Calculated properties

## CuGa8 in I4/mmm, tetragonal
r2SCAN results
resistivity times mean free path along worst axis: 8.24 ×10⁻¹⁶ Ω m²

## Cs2Li2O4Rh in Immm, orthorhombic
r2SCAN results
mean electron mass: 16.00 electron masses

## AgCu3 in P2_1/m, monoclinic
r2SCAN results
interband ε2 (3 eV): 6.3
interband ε2 (5 eV): 5.1

## CoY2Zn in P4/mmm, tetragonal
r2SCAN results
field gradient Vzz (Zn): -1.92 ×10²¹ V/m²
field gradient's asymmetry (Zn): 0.00
quadrupole coupling size (Zn): 5.65 MHz
highest NQR line (Zn): 1.70 MHz